At the r²SCAN+rVV10 level, ScNiCu (Cmcm) shows a formation energy of -0.36 eV/atom. According to r²SCAN+SOC, Ba4PtP (C2/c) (remark: doubtful: it includes the strain energy of another functional's geometry) has a formation energy of -0.78 eV/atom. According to DFT-PBEsol, Cu2ZnBr4 (I-42m) has a formation energy of -0.63 eV/atom. According to DFT-r2SCAN, PbCdSn2Se2S2 (C2/m) has a formation energy of -0.53 eV/atom. According to DFT-PBEsol, AgAlSiTe3Se (P1) has a formation energy of -0.26 eV/atom. At the PET-OMat-S (machine-learned potential) level, RhCo4Ga5 (P4/mmm) shows a formation energy of -0.34 eV/atom. At the DFT-r2SCAN level, Pt6Cu5As (Immm) shows a formation energy of -0.20 eV/atom. At the DFT-HSE06 level, Al8As3PSb4 (R-3m) (remark: doubtful: it includes the strain energy of another functional's geometry) shows a formation energy of -0.13 eV/atom. At the DFT-r2SCAN level, Sc12Ir2TeSe3 (P-6) shows a formation energy of -1.02 eV/atom. At the PET-OMat-S (machine-learned potential) level, ZrHf2Se (Cmcm) shows a formation energy of -0.59 eV/atom. According to PET-MAD-S 1.6 (machine-learned potential), ZrPtPd2 (Cmcm) has a formation energy of -0.96 eV/atom. According to DFT-r2SCAN, Ca3AgAu2PSb2 (Amm2) has a formation energy of -0.81 eV/atom. At the BEEF-vdW level, ZrTi5Co4Si6 (Amm2) (remark: doubtful: it includes the strain energy of another functional's geometry) shows a formation energy of -0.75 eV/atom. At the r²SCAN+rVV10 level, Ba2ZnO3 (C2/c) shows a formation energy of -2.52 eV/atom. According to r²SCAN+rVV10, TaMoNiAl (F-43m) has a formation energy of -0.17 eV/atom. According to r²SCAN+D4, InGa3Se4 (Cm) (remark: doubtful: it includes the strain energy of another functional's geometry) has a formation energy of -0.66 eV/atom.